Q: What does PET-OMat-S (machine-learned potential) give for TaMoAu (Cmmm) (remark: doubtful: the cell and its end members may not have kept one structure)?
A: The energy of mixing from Ta2Au and Mo2Au in the Fmmm structure is -78.31 meV/atom.